We ran DFT-PBEsol on Au2In [I4/mmm] (remark: doubtful) and found that its mean magnitude of the group velocity on the Fermi surface is 11.06 10⁵ m/s. When MgZn₄S₄Se [R3m] is calculated with DFT (LDA), the formation enthalpy is -0.96 eV per atom.